Computed values

[PBEsol+SOC] ordered Ti2Mo0.5W0.5Cr3 in I4/mmm: DOS near EF (about ±0.4 eV) = 1.342 states/eV per atom